We ran r²SCAN on Ba3 Cu2 O6 Sr1 (No. 5) and found that its cell volume per atom is 16.5 Å3/atom.
When Li9 N1 Te3 (No. 221) is calculated with HSE06+BSE, the median optical transition energy E_med is 4.739 eV.
When Nb3 Ru1 (No. 11) is calculated with GGA-PBEsol (remark: doubtful: it relaxed to a cell whose proportions differ from the given one's by over 8%), the electronic DOS in a window of about ±0.2 eV centered on the Fermi energy is 0.668 states/eV per atom.
We ran HSE on Ge4 S1 Se2 Te1 (No. 6) (applied [010]–[100] shear of +1.5%) and found that its computed E_g is 0.98 eV.